| Formula | Space group | System | Method | Result |
|---|---|---|---|---|
| MgHg<sub>3</sub>S<sub>4</sub> | I-42m, tetragonal | - | DFT-PBEsol | calculated VBM–CBM gap 0.36 eV |
| CdHg<sub>4</sub>Se<sub>3</sub>Te<sub>2</sub> | Imm2, orthorhombic | +0.8% biaxial strain in the (001) plane | DFT-r2SCAN | E(ε) − E(0) 0.449 meV/atom; average in-plane stress (σ<sub>xx</sub> + σ<sub>yy</sub>)/2 (tensile > 0) 0.276 GPa |